Calculated properties

Crystal & Space group & Case & Theory & Remark & Result \\
\hline
GeSi2 & Imma, no. 74 & at p = 4 GPa & r²SCAN & - & largest Ge–ligand distance in the first coordination shell 2.401 Å; relative change in volume ΔV/V0 -4.016 % \\
AlN6ScY4 & C2/m, no. 12 & - & GGA-PBEsol & - & cell volume per atom 13 Å³ per atom \\
AlGa3Te6 & P1, no. 1 & - & GGA-PBEsol & - & cell volume per atom 31 Å³ per atom \\
BiBr2CdCl4In & C2, no. 5 & - & HSE & - & cell volume per atom 34 Å³ per atom \\
BNiScZn2 & P4/mmm, no. 123 & - & SevenNet-0 (machine-learned potential) & - & elastic stiffness constant C44 34.98 GPa; VRH Poisson's ratio 0.345; polycrystalline longitudinal sound velocity 6.200 km/s; S-wave velocity of the polycrystalline material 3.012 km/s; Debye temperature (elastic) 424.5 K \\
In5As2Sb3 & Imm2 & - & DFT-LDA & - & enthalpy of formation -0.1 eV atom⁻¹ \\
Ni2Ti & Cmcm, no. 63 & [010] axis strained uniaxially by +1% & GGA-PBEsol & without LO-TO splitting & maximum zone-center phonon frequency (no LO-TO splitting) 284 cm⁻¹ \\
Pb3SnS4 & R-3m & - & BEEF-vdW & without LO-TO splitting & maximum zone-center phonon frequency (no LO-TO splitting) 226 cm⁻¹ \\
V5Si & Cmmm & - & PET-OMAD-S (machine-learned potential) & - & cell volume per atom 13 Å³ per atom \\
Al3B2P5 & R3m & - & r²SCAN & - & lowest zone-centre optic mode frequency (negative when imaginary) 80.61 cm⁻¹; lattice thermal conductivity (κxx + κyy + κzz)/3 at 300 K 30.86 W m-1 K-1; in-plane (⊥ c) lattice thermal conductivity at 300 K 33.49 W m-1 K-1; average lattice thermal conductivity of the isotopically pure crystal at 300 K 31.06 W m-1 K-1 \\
AsCl2F & Cm, no. 8 & at p = 1.5 GPa & rVV10 & - & lowest zone-centre optic mode frequency (negative when imaginary) 82.89 cm⁻¹ \\
Ca4F4STe & C2/m, no. 12 & - & GGA-PBEsol & doubtful & hole effective mass (harmonic mean over directions) 0.615 m₀ \\
CdHgSSe & R3m, no. 160 & - & GGA-PBEsol & - & B0 56 GPa \\
Mg2Pd3Sb & P-3m1 & +2.4% biaxial strain in the (0001) plane & PET-MAD-S 1.6 (machine-learned potential) & - & energy difference ΔE with respect to the unstrained lattice 10.56 meV/atom; average in-plane stress (σxx + σyy)/2 (tensile > 0) 4.095 GPa \\
F6Li2MoNa & R-3, no. 148 & [0001] axis strained uniaxially by -3% & MACE-MPA-0 (machine-learned potential) & without LO-TO splitting & maximum zone-center phonon frequency (no LO-TO splitting) 503 cm⁻¹ \\
LiPbSb & F-43m & - & r²SCAN & - & cell volume per atom 32 Å³ per atom \\
CsZnSb & F-43m & - & r²SCAN & - & enthalpy of formation 0.0 eV atom⁻¹ \\
CdCu2GeS2Se2 & Fmm2, no. 42 & - & GGA-PBEsol & without LO-TO splitting & maximum zone-center phonon frequency (no LO-TO splitting) 333 cm⁻¹ \\
Al4BaO8Sr & P1, no. 1 & - & MACE-MPA-0 (machine-learned potential) & doubtful: the cell and its end members may not have kept one structure & excess enthalpy over a mechanical mixture of C2 SrAl2O4 and C2 BaAl2O4 5.254 meV/atom \\
AlPSi & P3m1, no. 156 & - & evGW0@PBEsol & - & theoretical band gap 1.6 eV \\
zinc molybdate & P21/c, no. 14 & (001) in-plane biaxial strain of -0.5% & r2SCAN+D3(BJ) & doubtful: the cell may not be fully relaxed & one-third of the trace of the high-frequency dielectric tensor 2.315 \\
Se3Sn2TeZn2 & Cm, no. 8 & - & r²SCAN & - & hole effective mass (harmonic mean over directions) 0.442 m₀; Voigt–Reuss–Hill shear modulus 9.53 GPa; Hill-averaged Young's modulus 24.03 GPa; maximum zone-centre phonon frequency ω_max of the modelled cell 246.2 cm⁻¹; VRH Poisson's ratio 0.260; polycrystalline longitudinal sound velocity 2.400 km/s \\
marcasite-type ruthenium dinitride & - & at p = 3 GPa & GGA-PBEsol & - & largest Ru–ligand distance in the first coordination shell 2.076 Å; relative change in volume ΔV/V0 -0.899 % \\
MgSe2Zn & Pmc21, no. 26 & - & DFT-LDA & - & cell volume per atom 23 Å³ per atom \\